First-principles data

| crystal | symmetry | system | method | distance from the Ti atom to its nearest neighbour, Al (charge +2) [Å] | distance from the Ti atom to its nearest neighbour, Al (charge +1) [Å] |
|---|---|---|---|---|---|
| ordered AlSb0.125As0.875 | F-43m | Ti interstitial (Ti(i)), ordered alloy | HSE06 hybrid DFT | 2.69 | 2.65 |